DFT results

crystal; space group; method; result
ZrTe5; Cmcm; HSE06 with spin-orbit coupling; "energy gap Eg from HSE06 with spin-orbit interaction 0.00 eV; signed inversion gap at the HSE06 level (positive if normal, negative if inverted) -0.58 eV; topological gap (HSE06) 0.00 eV"
NaLiPb2; R-3m; HSE06 with spin-orbit coupling; "energy gap Eg from HSE06 with spin-orbit interaction 0.00 eV; topological gap (HSE06) 0.00 eV"
Sn2LiCs; #166; HSE06 with spin-orbit coupling; "energy gap Eg from HSE06 with spin-orbit interaction 0.00 eV; signed inversion gap at the HSE06 level (positive if normal, negative if inverted) 0.08 eV; topological gap (HSE06) 0.00 eV"
Bi2SrTe4; #166; HSE06 with spin-orbit coupling; "energy gap Eg from HSE06 with spin-orbit interaction 0.10 eV; signed inversion gap at the HSE06 level (positive if normal, negative if inverted) -0.27 eV"
InBiTe2; #166; HSE06 with spin-orbit coupling; "energy gap Eg from HSE06 with spin-orbit interaction 0.15 eV; signed inversion gap at the HSE06 level (positive if normal, negative if inverted) 0.65 eV; topological gap (HSE06) 0.00 eV"
In2Sb2Te3Se2; #166; HSE06 with spin-orbit coupling; "energy gap Eg from HSE06 with spin-orbit interaction 0.35 eV; signed inversion gap at the HSE06 level (positive if normal, negative if inverted) 0.35 eV; topological gap (HSE06) 0.00 eV"
silver(I) oxide (Ag2O); #141; HSE06 with spin-orbit coupling; "energy gap Eg from HSE06 with spin-orbit interaction 0.00 eV; signed inversion gap at the HSE06 level (positive if normal, negative if inverted) 1.73 eV; topological gap (HSE06) 0.00 eV"
BaMgGe; P4/nmm; HSE06 with spin-orbit coupling; "energy gap Eg from HSE06 with spin-orbit interaction 0.00 eV; signed inversion gap at the HSE06 level (positive if normal, negative if inverted) -0.37 eV"
BiGeI; R-3m; HSE06 with spin-orbit coupling; "energy gap Eg from HSE06 with spin-orbit interaction 0.00 eV; topological gap (HSE06) 0.00 eV"
cubic barium metaplumbate; #221; HSE06 with spin-orbit coupling; "energy gap Eg from HSE06 with spin-orbit interaction 0.00 eV; signed inversion gap at the HSE06 level (positive if normal, negative if inverted) 0.21 eV"
BiMgSrSb; #129; HSE06 with spin-orbit coupling; energy gap Eg from HSE06 with spin-orbit interaction 0.16 eV
BiPoBr; #164; HSE06 with spin-orbit coupling; "energy gap Eg from HSE06 with spin-orbit interaction 0.00 eV; topological gap (HSE06) 0.00 eV"
CaAgBi; P63mc; HSE06 with spin-orbit coupling; "energy gap Eg from HSE06 with spin-orbit interaction 0.00 eV; signed inversion gap at the HSE06 level (positive if normal, negative if inverted) -0.09 eV"
ThLa2CaAs4; #123; HSE06 with spin-orbit coupling; "energy gap Eg from HSE06 with spin-orbit interaction 0.00 eV; topological gap (HSE06) 0.00 eV"
Mo2TaSbS6; #12; HSE06 with spin-orbit coupling; "energy gap Eg from HSE06 with spin-orbit interaction 0.27 eV; topological gap (HSE06) 0.27 eV"
rock-salt tin(II) telluride; #225; HSE06 with spin-orbit coupling; "energy gap Eg from HSE06 with spin-orbit interaction 0.10 eV; signed inversion gap at the HSE06 level (positive if normal, negative if inverted) -0.10 eV; topological gap (HSE06) 0.00 eV"
Bi2Tl2CaSe2; #166; HSE06 with spin-orbit coupling; "energy gap Eg from HSE06 with spin-orbit interaction 0.00 eV; signed inversion gap at the HSE06 level (positive if normal, negative if inverted) -0.74 eV; topological gap (HSE06) 0.00 eV"
Rb2TlSn3I9; P4/mmm; HSE06 with spin-orbit coupling; "energy gap Eg from HSE06 with spin-orbit interaction 0.06 eV; signed inversion gap at the HSE06 level (positive if normal, negative if inverted) 0.06 eV; topological gap (HSE06) 0.00 eV"
NiLi2At6; #162; HSE06 with spin-orbit coupling; "energy gap Eg from HSE06 with spin-orbit interaction 0.00 eV; signed inversion gap at the HSE06 level (positive if normal, negative if inverted) -0.14 eV"